First-principles data

tetragonal Br4 I2 K2 Li1 Sc1 (I4/m, No. 87) by DFT-r2SCAN → calculated minimum direct energy gap 3.229 eV
cubic ordered Ta0.5Nb0.5 (Fd-3m, No. 227) by BEEF-vdW (remark: without LO-TO splitting) → top zone-centre optical mode 200 1/cm
rhombohedral Sb2 Sn1 Te4 (R-3m, No. 166) by LC-ωPBE → calculated minimum direct energy gap 3.521 eV
trigonal Bi2 Ge1 Sb2 Te7 (P-3m1, No. 164) by rVV10 → C33 45.50 GPa, C44 27.77 GPa, ν_H 0.245